compound & system & functional & remark & result \\
\hline
tetragonal (P42/nmc) ZrO2 with In on 12.5% of the cation sites and compensating vacancies on 3.12% of the O sites & stress-free, one quasi-random Zr28In4O62 cell & r2SCAN+rVV10 & - & volume per cation site 33.60 Å³ \\
dissociative electron ionisation of an isolated SiFBr₂ molecule into SiFBr⁺, atomic bromine and 2 outgoing electrons & - & PBE0-D3(BJ)//ωB97X-D3(BJ) & not checked against measurements & thermochemical threshold energy at 0 K 11.98 eV \\
gaseous InCl3(NHMe2) & name: trichloro(dimethylamine)indium & ωB97X-D3(BJ) & - & In-Cl distance (center to ligand) 2.324 Å; In-N distance 2.247 Å; smallest Cl-In-Cl angle 117 degrees; largest Cl-In-Cl angle 118 degrees; smallest Cl-In-N angle 99 degrees; largest Cl-In-N angle 100 degrees \\
gas-phase reaction Te(SiMe3)2 → Te(SiMe3) + SiMe3 & - & PBE0-D3(BJ) & spin-orbit coupling is treated only roughly & bond dissociation enthalpy at 298 K 283.9 kJ/mol; reaction entropy at 298 K and 1 bar 184 J/(mol K) \\
a bilayer of α-In2Se3-type In2S3 (fourfold side down) in AbBcA AcCbA stacking & sites lettered from the bottom, anions in capitals & HSE06-D3(BJ) on r2SCAN+rVV10 geometries & not checked against measurements; a layer's own planes slip at some shifts, so it may keep its form only by symmetry & electrostatic potential step (vacuum above minus below) -3389.1 mV \\
ZnO & Nb on the Zn site, charge +3, atom: O with 1 Nb at 1.89 Å and 3 Zn at 2.09 to 2.22 Å, 1.9 Å from the defect & PBEsol ΔSCF on r2SCAN geometries & such values missed their lab check & core-level O 1s binding-energy shift (relative to the perfect crystal) 1.95 eV \\
CsCl-type AlSc & - & HSE06 & not checked against measurements & ballistic conductance per area (across the (001) plane) 0.379 ×10¹⁵ S/m²; ballistic conductance per area (across the (110) plane) 0.387 ×10¹⁵ S/m²; ballistic conductance per area (across the (111) plane) 0.381 ×10¹⁵ S/m²; ballistic conductance per area (mean over all planes) 0.383 ×10¹⁵ S/m² \\
the gas-phase dissociative ionization e⁻ + NbFCl2 → NbFCl⁺ + Cl + 2 e⁻ & - & B2GP-PLYP-D3(BJ)//ωB97X-D3(BJ) & not checked against measurements & thermochemical threshold energy at 0 K 12.49 eV \\